Calculated properties

Q: What does HSE06+D3(BJ)//r²SCAN+rVV10 give for W_6 cluster on β-Si₃N₄(101̄0) with 4.5 NH₂ and 4.5 NH groups per nm² (lowest-energy structure found, unreacted with the surface) (remark: the same calculation in r2SCAN+rVV10 missed its lab check; may include a change of the surface itself; rests on an intact structure that is metastable against reacting with the surface)?
A: The −E_form per atom of the adsorbed cluster, relative to isolated adatoms (positive = stable) is 3.76 eV.

Task: estimate the r²SCAN+rVV10 result for Lu/Ta-codoped Hf₀.₅Zr₀.₅O₂ in the antipolar Pbca phase, 3.12 cation% Lu and 3.12 cation% Ta (relaxed lattice parameters and positions (zero stress), one Hf₁₅Zr₁₅LuTaO₆₄ SQS, no configurational averaging).
Answer: volume per cation 33.27 Å³